First-principles data

Task: estimate the MACE-MPA-0 (machine-learned potential) result for CrRu4V5 in P4/mmm, no. 123.
Answer: elastic constant C44 91.22 GPa, Poisson's ratio (Hill average) 0.346, longitudinal speed of sound in a polycrystal 6.262 km/s, transverse speed of sound in a polycrystal 3.040 km/s and elastic Debye temperature 428.3 K

Task: estimate the PBEsol result for AlLaSe2 in Cm, no. 8.
Answer: volume 23.9 Å³/atom

Task: estimate the RPA@r2SCAN result for Al2CoIr in I4/mmm, no. 139.
Answer: formation energy -0.75 eV/atom

Task: estimate the PBEsol result for BaCaFeS6Sr in P4_2/mmc, no. 131.
Answer: net magnetic moment 0.31 μB/atom

Q: What does PBEsol give for V3CoGaTe8 in R3m (remark: doubtful: the cell's symmetry or starting geometry may have kept it from a lower structure)?
A: The lattice constant a is 7.629 Å, the lattice constant c is 18.64 Å, the density is 6.907 g/cm³ and the mean distance to the nearest neighbour is 2.589 Å.

Task: estimate the TM result for Al5InP2As4 in P3m1 (+2% uniaxial strain along [1-100], other dimensions held).
Answer: calculated smallest direct gap 1.338 eV

Task: estimate the HSE06 result for CdMg2SeTe4Zn2 in Cm, no. 8.
Answer: calculated smallest direct gap 1.715 eV

Q: What does OFR2 give for CuClI in P-1?
A: The calculated band gap is 0.00 eV.

In experiments on CrO2 (P42/mnm), the saturation moment per atom is 0.67 μB (rutile, 0 K).
Q: What does r2SCAN give for rutile-type CrO2 (remark: not the ground state)?
A: The net magnetic moment is 0.00 μB/atom.

Q: What does MACE-MPA-0 (machine-learned potential) give for hcp Cu in P6_3/mmc, no. 194 (+1.5% biaxial strain in the (0001) plane)?
A: The energy relative to the unstrained cell is 4.245 meV/atom and the mean in-plane stress, positive in tension is 3.618 GPa.

Task: estimate the r2SCAN+D3(BJ) result for Se6Sn2Ti in R-3, no. 148.
Answer: volume 25.1 Å³/atom

Task: estimate the r2SCAN result for CV2W in Cmcm, no. 63.
Answer: formation energy -0.29 eV/atom